Simulation summary

At the HSE06 hybrid DFT level, the Zr–O complex (Zr_In–O_i) in bixbyite In2O3 (Ia-3) (charge 0, spin 1/2, on the In site with 6 O at a mean 2.19 Å, about C1 symmetry, nucleus: In with 6 O at 2.13 to 2.27 Å, 3.11 Å from the atom with the most spin) (remark: this charge is never the stable one) shows a quadrupolar coupling constant C_Q of ¹¹⁵In of 168 MHz, a η of 0.08, a spin density integrated over the atom's Voronoi cell of -0.003 electrons, a PAW-sphere s spin population of the atom of -0.002 electrons and an atomic p spin population ρ_p (PAW sphere) of -0.002 electrons.